At the r2SCAN+rVV10 level, wurtzite-structure ZnO with 12.5% cation-site occupancy by yttrium and 6.25% charge-compensating metal-site vacancies (fully relaxed, single Zn₃₉Y₆O₄₈ SQS) (remark: not checked against measurements) shows a longitudinal acoustic velocity along c (open circuit) of 6.09 km s⁻¹.

According to HSE06, wurtzite-structure Zn₀.₆₇Mg₀.₃₃O with 4.17% cation-site occupancy by indium and 2.08% charge-compensating metal-site vacancies (fully relaxed, single Zn₂₉Mg₁₆In₂O₄₈ SQS) (remark: not checked against measurements) has a longitudinal acoustic velocity along c (open circuit) of 6.13 km s⁻¹.

At the r2SCAN level, cadmium-doped wurtzite ZnO (25% of cation sites) ((0001)-oriented film at 0% biaxial strain, single Zn₃₆Cd₁₂O₄₈ special quasirandom structure) (remark: not checked against measurements) shows a longitudinal acoustic velocity along c (open circuit) of 5.81 km s⁻¹.

At the r2SCAN+rVV10 level, (Mg, Hf)-codoped wurtzite AlN (25% and 25% of cation sites, respectively) with consecutive basal planes filled in turn by the dopants (supercell of Al₂₄Mg₁₂Hf₁₂N₄₈, σij = 0 for all components) shows a longitudinal acoustic velocity along c (open circuit) of 7.04 km s⁻¹.